Calculated properties

Compound	Space group	System	observed	Method	Remark	Electron affinity χ [eV]
Ca₂BiSb(112̄0) surface	R3m, No. 160	7.3 Å thin film	-	MS-B86bl	-	3.61
cotunnite-type MnF₂(001) surface	Pnma, No. 62	6.9 Å thin film	-	HSE06	not the ground state	3.02
InSbS	C2/m, No. 12	2D sheet, 4L	-	LDA	-	4.28
KCrS₂(101̄0) surface	P3̄m1, No. 164	12.4 Å thin film	-	LDA	-	3.41
ordered CdSe₀.₅Te₀.₅(110) surface	I4̄2d, No. 122	6.7 Å thin film	-	HSEsol	-	3.79
ordered Mg₀.₂Cd₀.₈Se₀.₄Te₀.₆(010) surface	Cm, No. 8	8.9 Å thin film	-	r2SCAN+rVV10	-	3.85
Sr₂InReO₆(010) surface	P2₁/c, No. 14	11.5 Å thin film	-	r²SCAN	-	3.91
ordered Ba₀.₅Ca₁.₅Ge(110) surface	Pmc2₁, No. 26	8.6 Å thin film	-	HSE06	-	2.06
CsTlTe(112̄0) surface	P3m1, No. 156	14.9 Å thin film	-	LDA	-	2.27
MgBe₂Te₃(010) surface	Cc, No. 9	6.3 Å thin film	-	r²SCAN	-	3.38
KF(110) surface	Pm3̄m, No. 221	11.2 Å thin film	-	HLE17	-	0.90
CaO₄Cl₂	Ccce, No. 68	2D sheet, 1-layer-thick film	-	LDA	-	1.87
FrRb₂Br₃(101̄0) surface	P3̄m1, No. 164	4.3 Å thin film	-	r²SCAN	-	1.42
Bi₂S₂Se	R3̄m, No. 166	2D sheet, 1-layer-thick film	-	rVV10	-	5.54
ordered Cd₀.₈Zn₀.₂Se₀.₂Te₀.₈(112̄0) surface	R3m, No. 160	6.7 Å thin film	-	LDA	-	4.01
Ga₃B₂NP₄(112̄0) surface	R3m, No. 160	6.9 Å thin film	-	WC	-	4.35
Cs₂AgCl₇(010) surface	I4/mmm, No. 139	11.3 Å thin film	-	r²SCAN	-	6.20
Ba₂MgF₆(100) surface	I4/mmm, No. 139	6.0 Å thin film	-	HSE06	-	1.35
BiAsSe₃	-	2D sheet	-	LDA	doubtful	5.27
TiSn₄S₈Se₂	C2/m, No. 12	2D sheet, 2L	-	LDA	-	6.16
GeO₂(001) surface	C2/m, No. 12	15.1 Å thin film	-	r2SCAN+rVV10	-	5.41
ordered W₀.₅Mo₀.₅S₁.₅Te₀.₅	Cm, No. 8	2D sheet, 1-layer-thick film	-	r2SCAN+D3(BJ)	doubtful	4.57
RbBS₂	-	(112̄0) surface slab, approximately 8 Å thick, with Cs on the outermost Rb sites	-	vdW-DF-C09	-	1.01
ScNbO₄(110) surface	C2/c, No. 15	9.0 Å thin film	-	HSEsol	-	2.38
Mg3ZnO4	P4/nmm	(100) surface, 6.0 Å film	-	HISS	-	2.43
SrHfP2	R3m	(11-20) surface, 11.5 Å film	-	HISS	-	3.15
corundum-type In2O3	R-3c	(0001) surface, 9.7 Å film	In2O3 (Ia-3): electron affinity 4.5 eV	LAK	-	4.36
ordered BaCd₀.₅Zn₀.₅OS(112̄0) surface	P3m1, No. 156	4.1 Å thin film	-	HSE06	-	1.53
Lu₂Te₃(001) surface	Fddd, No. 70	12.6 Å thin film	-	HSE06	-	3.64
AuAlS2	P42/m	(101) surface, 16.7 Å film	-	PBEsol	-	3.89
SrAgBiSe3	P21/m	(010) surface, 6.3 Å film	-	HLE17	-	4.61
Ag₂HgBr₄(101) surface	I4̄2m, No. 121	16.1 Å thin film	-	HISS	-	4.76